First-principles data

| compound | space group | method | result |
|---|---|---|---|
| KYGeS4 | P21, monoclinic | r²SCAN+rVV10 | rms displacement u_rms of Ge along [100] at T = 298 K 0.091 angstrom; rms vibrational amplitude of Ge in the b direction at 298 K 0.101 angstrom; √⟨u_c²⟩ of Ge at 298 K 0.108 angstrom; rms displacement u_rms of S along [100] at T = 298 K 0.108 angstrom; rms vibrational amplitude of S in the b direction at 298 K 0.121 angstrom; √⟨u_c²⟩ of S at 298 K 0.115 angstrom |
| BaZn2(BO3)2 | P212121 | DFT-r2SCAN | rms displacement u_rms of B along [100] at T = 298 K 0.089 angstrom; rms vibrational amplitude of B in the b direction at 298 K 0.103 angstrom; √⟨u_c²⟩ of B at 298 K 0.092 angstrom; rms displacement u_rms of O along [100] at T = 298 K 0.107 angstrom; rms vibrational amplitude of O in the b direction at 298 K 0.138 angstrom; √⟨u_c²⟩ of O at 298 K 0.111 angstrom |
| BaSrAg2S2F2 | P4mm | DFT-r2SCAN | √⟨u_c²⟩ of Ag at 298 K 0.144 angstrom; r.m.s. amplitude of thermal vibration of Ag transverse to the c-axis at T = 298 K 0.158 angstrom; √⟨u_c²⟩ of Ba at 298 K 0.099 angstrom; r.m.s. amplitude of thermal vibration of Ba transverse to the c-axis at T = 298 K 0.089 angstrom; √⟨u_c²⟩ of Sr at 298 K 0.099 angstrom; r.m.s. amplitude of thermal vibration of Sr transverse to the c-axis at T = 298 K 0.098 angstrom |
| Zn2TeSe | I-42d | r²SCAN+rVV10 | √⟨u_c²⟩ of Zn at 298 K 0.117 angstrom; r.m.s. amplitude of thermal vibration of Zn transverse to the c-axis at T = 298 K 0.117 angstrom; √⟨u_c²⟩ of Te at 298 K 0.100 angstrom; r.m.s. amplitude of thermal vibration of Te transverse to the c-axis at T = 298 K 0.100 angstrom; √⟨u_c²⟩ of Se at 298 K 0.098 angstrom; r.m.s. amplitude of thermal vibration of Se transverse to the c-axis at T = 298 K 0.100 angstrom |
| ZnAlCrS4 | Imma, orthorhombic | DFT-r2SCAN | rms displacement u_rms of Cr along [100] at T = 298 K 0.073 angstrom; rms vibrational amplitude of Cr in the b direction at 298 K 0.070 angstrom; √⟨u_c²⟩ of Cr at 298 K 0.072 angstrom; rms displacement u_rms of S along [100] at T = 298 K 0.076 angstrom; rms vibrational amplitude of S in the b direction at 298 K 0.076 angstrom; √⟨u_c²⟩ of S at 298 K 0.076 angstrom |
| BaCr2O4 | Pmmn, orthorhombic | r²SCAN+U | rms displacement u_rms of Ba along [100] at T = 298 K 0.099 angstrom; rms vibrational amplitude of Ba in the b direction at 298 K 0.070 angstrom; √⟨u_c²⟩ of Ba at 298 K 0.091 angstrom; rms displacement u_rms of Cr along [100] at T = 298 K 0.060 angstrom; rms vibrational amplitude of Cr in the b direction at 298 K 0.066 angstrom; √⟨u_c²⟩ of Cr at 298 K 0.056 angstrom |
| AgNiRuF6 | P-31c, trigonal | r²SCAN+U | √⟨u_c²⟩ of F at 298 K 0.154 angstrom; r.m.s. amplitude of thermal vibration of F transverse to the c-axis at T = 298 K 0.130 angstrom |
| NdBi2O4I | P4/mmm, tetragonal | DFT-r2SCAN | √⟨u_c²⟩ of Nd at 298 K 0.092 angstrom; r.m.s. amplitude of thermal vibration of Nd transverse to the c-axis at T = 298 K 0.070 angstrom; √⟨u_c²⟩ of Bi at 298 K 0.081 angstrom; r.m.s. amplitude of thermal vibration of Bi transverse to the c-axis at T = 298 K 0.079 angstrom; √⟨u_c²⟩ of O at 298 K 0.098 angstrom; r.m.s. amplitude of thermal vibration of O transverse to the c-axis at T = 298 K 0.082 angstrom |